Simulation summary

Crystal & Symmetry & Theory & ε″ (interband, 3 eV) & ε″ (interband, 5 eV) \\
\hline
Y₂Pt₆Ge & C2/m & r²SCAN & 14 & 7.5 \\